* CdHgSTe [P3m1]: r²SCAN softest optical mode frequency at q = 0 (negative if unstable) 20.31 1/cm
* O3-type NaCrS2, -3% (0001) biaxial strain: r²SCAN softest optical mode frequency at q = 0 (negative if unstable) 153.4 1/cm
* wurtzite GaSb [P63mc], -0.5% uniaxial strain along [0001]: PBE softest optical mode frequency at q = 0 (negative if unstable) 35.68 1/cm
* K2AuInBr6 [Fm-3m]: PBE softest optical mode frequency at q = 0 (negative if unstable) -33.16 1/cm
* Ni6HgSn [R-3m]: SevenNet-l3i5 (machine-learned potential) softest optical mode frequency at q = 0 (negative if unstable) 54.08 1/cm
* NbOI2 [C2], uniaxial [001] strain of -3%: r²SCAN+rVV10 softest optical mode frequency at q = 0 (negative if unstable) 52.99 1/cm
* BaSrTi2O6 [P4mm]: PBEsol softest optical mode frequency at q = 0 (negative if unstable) -73.95 1/cm, orientationally averaged electronic relative permittivity εr,∞ 6.313, long-wavelength index of refraction (isotropic average) 2.513; vs lab value: Ba0.5Sr0.5TiO3 (alloy, Pm-3m): electronic permittivity = 5.72 (298 K, square of refractive index, film deposited at 40% OMR, refractive index squared); Ba0.5Sr0.5TiO3 (alloy, perovskite, Pm-3m): refractive index = 2.19 (film, at 850 nm, average over 800-900 nm, Swanepoel envelope)
* NbC [P-6m2]: PET-OMat-S (machine-learned potential) softest optical mode frequency at q = 0 (negative if unstable) 397.9 1/cm